First-principles data

DFT-HSE06 predicts that Ag substituting for Pt (next to 4 Al and 8 Pt) in ScPt6Al (P4/mmm) (1 in 24) has a density of states within about 0.4 eV of the Fermi level of 0.424 states/eV per atom.
DFT-r2SCAN gives N_{C}^{×} in C6Mn2N6Ru (P-31m, no. 162) (vs. pure elements, 30 atoms/cell) a defect formation energy of 1.2 eV.
DFT-r2SCAN gives NbPtSi (Pnma, no. 62) an energy of formation of -0.9 eV/atom.
DFT-HSE06 gives Vac_{La}^{×} in Al3La2Pt4Si (P-4m2, no. 115) (30-atom host supercell) a density of states within about 0.4 eV of the Fermi level of 0.469 states/eV per atom.